formula  space group  functional  result
BaRhZnIn2  P4/mmm, #123  r²SCAN  In 5s electron count per atom (filled states) 1.4; DOS-weighted average of E − EF over occupied In 5s states -5.62 eV; In 5p electron count per atom (filled states) 2.4; DOS-weighted average of E − EF over occupied In 5p states -2.38 eV
ScRh2In  P4/mmm  r²SCAN  Sc 3d electron count per atom (filled states) 1.7; DOS-weighted average of E − EF over occupied Sc 3d states -2.87 eV; Rh 4d electron count per atom (filled states) 8.5; DOS-weighted average of E − EF over occupied Rh 4d states -2.66 eV; In 5s electron count per atom (filled states) 1.0; DOS-weighted average of E − EF over occupied In 5s states -6.95 eV
Ca2PdAuP2  P-6m2, #187  r²SCAN  Pd 4d electron count per atom (filled states) 9.4; DOS-weighted average of E − EF over occupied Pd 4d states -3.14 eV; Au 5d electron count per atom (filled states) 9.6; DOS-weighted average of E − EF over occupied Au 5d states -5.32 eV; P 3p electron count per atom (filled states) 4.4; DOS-weighted average of E − EF over occupied P 3p states -2.99 eV
Ti8CN3  C2/m  r²SCAN  Ti 3d electron count per atom (filled states) 2.7; DOS-weighted average of E − EF over occupied Ti 3d states -1.97 eV; C 2p electron count per atom (filled states) 3.4; DOS-weighted average of E − EF over occupied C 2p states -3.58 eV; N 2p electron count per atom (filled states) 4.2; DOS-weighted average of E − EF over occupied N 2p states -5.23 eV